r²SCAN, initial state alone gives rhombohedral As4Pt2SrY3 (R3m, #160) (element: As) a mean initial-state As 3d5/2 core-level binding energy of 39.71 eV and a maximum As 3d5/2 BE difference between sites (initial-state estimate) of 2.11 eV.